compound, space group, case, functional, remark, result
InGaZnO4 with an amorphous structure, -, "O atom (bonded to 2 In and 2 Ga; 3.05 Å from the defect) at interstitial H (charge -1; as H on metal; nearest metals Ga at 1.6 Å, Zn at 2.9 Å, Ga at 3.2 Å, In at 3.2 Å and Ga at 3.3 Å)", LAK on r²SCAN geometries, such values missed their lab check; a learned potential made the glass; usually not the lowest form at this charge, ¹⁷O QCC (C_Q) -1.70 MHz
rutile germanium oxide, -, O-site C, DD-RSH-CAM, -, "r_min(C–Ge), charge state q = 0 1.96 angstrom; C dopant offset from the lattice site at q = 0 0.04 angstrom; r_min(C–Ge), charge state q = -1 1.89 angstrom; C dopant offset from the lattice site at q = -1 0.03 angstrom"
alpha-aluminium oxide, -, "Al-site Hf, in its lowest form at each charge", DD-r²SCAN, not checked against measurements, "minimum principal component of the elastic dipole tensor, charge state -1, Fermi level at the valence band maximum (positive for expansion) 15.3 eV; P2 (principal elastic dipole components ordered P1 ≤ P2 ≤ P3, positive = expansive), q = -1, EF = E_VBM 36.3 eV; largest principal value of the elastic dipole tensor in charge state -1 with the Fermi level at the VBM (positive for lattice expansion) 36.3 eV"
OH-terminated amorphous SiO2 (4.1 OH nm⁻²), -, "band of the Si-O stretch of OH bonded to Si (mixed with the bend of OH bonded to Si; motion of the slab's own bonds; the higher in wavenumber of 2 such; one mode per cell) at the reacting site after the step O-H* + HfCl4 → O-HfCl3* + HCl, 1.5 nm² cell", PBEsol, "not checked against measurements; one small patch, and a learned potential made the glass; the product may have lower forms", "integrated IR absorption intensity per cell, polarised along the surface normal 18 km/mol"
reaction Ru(CH3NC(CH3)NCH2)(Me-amd)(CO)2* → Ru(Me-amd)(CO)2* + CH3NC(CH3)NCH2* on Ru(10-11), -, "Me-amd: N,N'-dimethylacetamidinate", harmonic transition-state theory on RPBE//rev-vdW-DF2, -, "log10 k_fwd (s⁻¹) at 200 °C 13.0; log10 k_fwd (s⁻¹) at 300 °C 13.1; log10 k_fwd (s⁻¹) at 400 °C 13.1; log10(k_rev/s⁻¹) at 300 °C, per site at unit coverages -3.4"
Al/Sc-terminated Al3Sc(111) with adsorbed AlH(CH3)2Br, -, -, RPBE//rev-vdW-DF2, "the same calculation in rev-vdW-DF2 missed its lab check; some starts fell apart, so it may be short-lived", "formation energy relative to Al(s), HBr(g), CH4(g) and H2(g) -0.40 eV"
"H_i defect in amorphous In-Ga oxide, cation ratio In:Ga = 1:5", -, mean over sites, HSE06, a learned potential made the glass; not checked against measurements; the RPA puts such levels lower in energy, thermodynamic transition level (+1/-1) below EC (only the hydride considered at q = -1) -0.51 eV
isolated neutral C–I atom pair, -, "lowest electronic state found, spin-unrestricted", scalar-relativistic ωB97M-V, unlike r2SCAN's, net number of unpaired electrons at 0.8 Å 1
conversion of adsorbed SiH4 and adsorbed fluorine into adsorbed SiH3 and adsorbed HF on Mo(111), -, -, optB88-vdW//rev-vdW-DF2, "the same calculation in rev-vdW-DF2 missed its lab check; the barrier may be far too high, as the path may not begin at the reactant's lowest pose; probably too high; only an estimate, as no saddle converged", reaction barrier referenced to the separately adsorbed reactants 0.63 eV
pristine (101) face of TiO2 in the anatase structure, -, "ordered monolayer of the thiol C12H23F3S (R-SH → RS* + H*, R = 12,12,12-trifluorododecyl, H* on a surface anion), 3.88 molecules per nm², 3 per cell", r²SCAN+rVV10 on rev-vdW-DF2 geometries, "this kind of calculation missed its lab check; such changes were mostly too negative; protons moved, so the layer isn't quite the equation's product", "ΔΦ (vacuum level shift, no band bending) 0.29 eV"
monoclinic hafnium dioxide, -, "Ru at an interstitial site, charge +3, spin 1/2, about Ci symmetry, nucleus: O with 4 Hf at 2.15 to 2.71 Å and 1 Ru at 2.18 Å, 2.18 Å from the atom with the most spin, mean of 2 alike", r²SCAN on HSE06 geometries, -, ¹⁷O quadrupole coupling constant -5.47 MHz; net unpaired spin inside the atomic Voronoi polyhedron 0.002 electrons
a-In–Ga–Zn–O with cation ratio In:Ga:Zn = 1:4:1, -, "Ga atom (bonded to 5 O; 3.64 Å from the defect) at an O vacancy holding one H (charge -1; as H on metal; the missing O was bonded to 3 Ga; nearest metals Ga at 1.8 Å, Ga at 2.2 Å, Ga at 2.4 Å, Ga at 2.8 Å and Zn at 3.2 Å)", r2SCAN, "not checked against measurements; a learned potential made the glass; it may ionize in a larger cell; metals trap two of the electrons, and in HSE06 such forms are almost never as stable as charge +1; without the cell's charged background, about 0.2 eV higher per unit of positive charge; with the core hole its sign may differ", "initial-state Ga 1s core-level binding energy shift relative to the Ga average in the defect-free film -0.21 eV; Ga 1s binding energy shift without final-state effects, relative to the same atom in the absence of the defect -0.30 eV"
C monomer on bare MgO(100), -, -, HSE06+D3(BJ)//r²SCAN+rVV10, not checked against measurements, energy change on adsorbing an isolated atom on the surface (negative if bound) -2.778 eV
4H-carborundum, -, "Si-site Zn, on the 2b site with 4 C neighbours at a mean 1.89 Å", DD-RSH-CAM, a charge may not be stable, photoluminescence linewidth at 300 K for recombination of a conduction-band electron with the defect in charge state -1 0.41 eV
(100)-oriented HfF4 surface, -, "reaction Hf* + PEt3(g) → Hf(PEt3)* at a top Hf atom (originally bonded to 6 F), 1.52 nm² cell", r²SCAN+rVV10, not checked against measurements, reaction energy for uptake of the ligand -2.05 eV
RuAl (ruthenium monoaluminide), No. 221, "step along [011] on the Al-terminated (100) surface, unreconstructed, one layer high, from the vicinal (6 -1 1) surface with terraces 12.6 Å wide, lowest-energy edge termination in PBEsol at midway chemical potentials, whose least coordinated atom is Al with 6 neighbours, stoichiometric", LDA on rescaled PBEsol geometries, the same calculation in r2SCAN+rVV10 missed its lab check, step formation energy E_step per unit cell along the step 1289 meV; step formation energy β per unit length 307.9 meV/Å
H-terminated InP(001)-(2×2), -, "neutral Si atom on In's site, one H on each dimer, 1.39 nm² cell", rev-vdW-DF2//r²SCAN+rVV10, r2SCAN+rVV10 missed its lab check, segregation energy from the tenth atomic layer to the second atomic layer (negative if favourable) -0.24 eV; segregation energy from the tenth atomic layer to the fourth atomic layer (negative if favourable) -0.50 eV; segregation energy from the tenth atomic layer to the sixth atomic layer (negative if favourable) -0.13 eV; segregation energy from the tenth atomic layer to the eighth atomic layer (negative if favourable) -0.10 eV
alpha-germanium monotelluride, -, Ge-site Hf, r²SCAN+rVV10, -, "r_min(Hf–Te), charge state q = +2 2.91 angstrom; Hf dopant offset from the lattice site at q = +2 0.42 angstrom"
wurtzite ZnO, P63mc, "Bi on Zn's site, charge +1, no free-carrier scattering, 1e20 defects/cm³, averaged over directions", r²SCAN + T-matrix and Boltzmann transport, this method missed its lab check on dopants that give free carriers; the defect's scattering is probably a little low, phonon thermal conductivity at 200 K 31.2 W/(m·K); phonon thermal conductivity at 400 K 18.7 W/(m·K); phonon thermal conductivity at 600 K 13.0 W/(m·K)
gaseous ScBr3, -, name: scandium tribromide, ωB97X-D3(BJ), -, r(Sc-Br) (center to ligand) 2.411 angstrom; Br–Sc–Br angle 120 °
GaN (gallium(III) nitride), -, "N–Al complex (N_i–Al_Ga), charge +1, spin 1, about Cs symmetry, nucleus: Ga with 4 N at 1.92 to 1.95 Å, 5.44 Å from the atom with the most spin, mean of 2 alike", HSE06, the isotropic part lacks core polarization, ⁶⁹Ga A-tensor eigenvalue of least magnitude 5.39 MHz; gallium-69 hyperfine parameter along the principal axis of second-strongest coupling 5.58 MHz; ⁶⁹Ga A-tensor eigenvalue of largest magnitude 8.10 MHz
second intermediate in the aqueous cleavage of the Si-Si bond of Si(SiH3)F2-SiH3 (a cluster model of silicon) by water, -, "3 further explicit waters, in pure water, associative path; at this point: with the bond broken and a new group on the center", B3LYP-D4/C-PCM, -, length of the Si–Si bond to the leaving group 4.157 angstrom; length of the new Si-O bond 1.621 angstrom; angle of the new bond relative to the bond to the leaving group 45 °
bare (100) face of TiN, -, "reaction MoCl5 → MoCl5* (between the inhibitors) at a full inhibitor layer of methanethiol (bound by MeSH → CH3S* + ½ H2; 6.2 per nm²), 1.78 nm² cell", optB88-vdW//r²SCAN+rVV10, not checked against measurements; the top may be a constrained point on the way into the layer, ΔE‡ relative to the separated reactants -1.08 eV
gas-phase reaction CHCCHCHCHO → CHCCHCHCO + H, -, -, rev-vdW-DF2//PBE0-D3(BJ), -, molar reaction enthalpy at 298 K 332.7 kJ/mol
"Si0.5Ge0.5(100)-(2×1), with one H on each dimer atom versus amorphous HfO2 with 6.7 OH per nm²", -, "initial uptake of tetrakis(dimethylamido)hafnium with no inhibitor, precursor at 10 Pa", transition-state theory on rev-vdW-DF2//r²SCAN+rVV10 (no better than guessing on published processes), "this method missed its lab check on sticking probabilities; first steps on ideal surfaces, not a film's selectivity; one patch of a glass that a learned potential made; this approach missed its lab check on selectivity; uptake on H-terminated SiGe may be too low", log10 of the uptake rate on H-terminated SiGe over that on HfO2 (150 °C) -3.0; log10 of the uptake rate on H-terminated SiGe over that on HfO2 (250 °C) -3.7; log10 of the uptake rate on H-terminated SiGe over that on HfO2 (350 °C) -3.9
a-Si3N4 with 4.3 NH2/nm² and 4.3 NH/nm², -, "tetrakis(tert-butoxo)hafnium adsorbed on a full inhibitor layer of acetic acid (bound by AcOH + NH2* → C2H3O2* + NH3; 4.3 per nm²), less one molecule per cell,, 1.16 nm² cell", r²SCAN+rVV10, not checked against measurements; crowded by its periodic images; one patch of a glass that a learned potential made; the slab has a lower form, "molecular adsorption energy, E(surface + molecule) − E(surface) − E(molecule) -1.33 eV"
gaseous BMe2, -, name: dimethylboron, ωB97X-D3(BJ), -, Hirshfeld charge on B 0.11 e; net Hirshfeld charge of each methyl (CH3) ligand -0.05 e; integrated spin density on the B atom (Hirshfeld partitioning) 0.75; Hirshfeld spin population of each methyl group bound to the central atom 0.13
gaseous TiF2Cl, -, name: chlorodifluorotitanium, binary-encounter-Bethe (BEB) theory on Hartree-Fock orbitals with an ωB97M-V threshold, "not checked against measurements; Hartree-Fock's electronic state may differ from DFT's; may be too high, from the shift of the highest orbital", total electron-impact ionization cross section at 10 eV 0.0783 Å²; total electron-impact ionization cross section at 12 eV 0.684 Å²; total electron-impact ionization cross section at 15 eV 1.61 Å²; total electron-impact ionization cross section at 20 eV 3.23 Å²; total electron-impact ionization cross section at 30 eV 5.79 Å²; total electron-impact ionization cross section at 50 eV 7.98 Å²
"Rh(CH3C(CH2)CH3)F5 adsorbate on the (Al,Rh)-terminated RhAl(110) slab", -, -, rev-vdW-DF2, "this method missed its lab check; some starts fell apart, so it may be short-lived", "formation energy relative to Rh(s), CH4(g), HF(g) and H2(g) 2.68 eV"
the gas-phase dissociative ionization e⁻ + AlMe2Ph → AlMe2 + Ph⁺ + 2 e⁻, -, -, CCSD(T)//ωB97X-D3(BJ), not checked against measurements, thermodynamic energy threshold E_thr at 0 K 12.32 eV
a-In–Ga–Zn–O with cation ratio In:Ga:Zn = 5:1:6, -, "O atom (of a hydroxyl; neighbours Zn at 2.03 Å (which has 4 O), In at 2.25 Å (6 O), In at 2.33 Å (6 O); H at 0.971 Å; 0.97 Å from the defect) at interstitial H (charge +1; as a hydroxyl; nearest metals Zn at 2.4 Å, Zn at 2.6 Å, In at 2.7 Å, In at 2.9 Å and Zn at 3.0 Å)", r2SCAN, such values missed their lab check; a learned potential made the glass, ¹⁷O QCC (C_Q) -6.53 MHz; EFG asymmetry parameter η 0.11
CH2C adsorbed on Rh(111) precovered with 6.0 CO per nm², -, 1.01 nm² cell, rev-vdW-DF2, this method missed its lab check on clean surfaces, formation energy referenced to gas-phase CH4 and H2 1.58 eV; shift in adsorption energy vs. the clean surface (positive if weaker) -0.01 eV